InGa2Al2AsSb4 in C2 | DFT (PBEsol) | ΔH_mix relative to Ga3Al2AsSb4 (Imm2) and In3Al2AsSb4 (Imm2) 5.091 meV/atom